First-principles data

MoMnBa2O6 (P4/mmm) was studied in PBEsol+DMFT, where its largest screened d-shell local moment in the paramagnetic phase equals 4.103 Bohr magnetons and its max. d-shell μ_inst equals 4.193 Bohr magnetons. FeCuCaGe2 (I-4m2) was studied in PBEsol+DMFT (remark: not the ground state), where its largest screened d-shell local moment in the paramagnetic phase equals 1.443 Bohr magnetons, its max. d-shell μ_inst equals 2.123 Bohr magnetons and its quasiparticle mass enhancement factor m*/mb equals 2.867. CoCuK2H6 (P-3m1) was studied in PBEsol+DMFT, where its largest screened d-shell local moment in the paramagnetic phase equals 0.042 Bohr magnetons and its max. d-shell μ_inst equals 1.206 Bohr magnetons. Within PBEsol+DMFT, BiFeO3 (P4mm) (+2.4% uniaxial strain along [110]) is found to have a largest screened d-shell local moment in the paramagnetic phase of 4.667 Bohr magnetons and a max. d-shell μ_inst of 4.697 Bohr magnetons. Co2MgCa2 (Immm) (at the lattice parameters of Ca2MgRh2) was studied in PBEsol+DMFT, where its largest screened d-shell local moment in the paramagnetic phase equals 0.749 Bohr magnetons, its max. d-shell μ_inst equals 1.413 Bohr magnetons and its quasiparticle mass enhancement factor m*/mb equals 2.666. Within PBEsol+DMFT, Ni3PtFe2 (P4/mmm) ((001) biaxial strain, ε∥ = -2.4%, ε⊥ = 0) is found to have a largest screened d-shell local moment in the paramagnetic phase of 2.128 Bohr magnetons and a max. d-shell μ_inst of 2.534 Bohr magnetons. Within PBEsol+DMFT, Ba2FeNi3P8 (P-4m2) is found to have a largest screened d-shell local moment in the paramagnetic phase of 0.773 Bohr magnetons, a max. d-shell μ_inst of 1.816 Bohr magnetons and a quasiparticle mass enhancement factor m*/mb of 1.435. Within PBEsol+DMFT, CoCu7 (I4/mmm) is found to have a largest screened d-shell local moment in the paramagnetic phase of 1.158 Bohr magnetons, a max. d-shell μ_inst of 1.653 Bohr magnetons and a quasiparticle mass enhancement factor m*/mb of 2.978. Within PBEsol+DMFT, CuBeSe2 (I-42d) (+1% uniaxial strain along [110]) is found to have a largest screened d-shell local moment in the paramagnetic phase of 0.036 Bohr magnetons, a max. d-shell μ_inst of 0.452 Bohr magnetons and a quasiparticle mass enhancement factor m*/mb of 1.018. Fe5GaAl2 (P4/mmm) was studied in PBEsol+DMFT, where its largest screened d-shell local moment in the paramagnetic phase equals 2.204 Bohr magnetons and its max. d-shell μ_inst equals 2.531 Bohr magnetons. RuTa15 (Pm-3m) (pressurized to 10 GPa) was studied in PBEsol+DMFT, where its largest screened d-shell local moment in the paramagnetic phase equals 0.054 Bohr magnetons, its max. d-shell μ_inst equals 1.517 Bohr magnetons and its quasiparticle mass enhancement factor m*/mb equals 1.005. Within PBEsol+DMFT, NiTa5 (P4/mmm) is found to have a largest screened d-shell local moment in the paramagnetic phase of 0.131 Bohr magnetons, a max. d-shell μ_inst of 1.079 Bohr magnetons and a quasiparticle mass enhancement factor m*/mb of 1.078.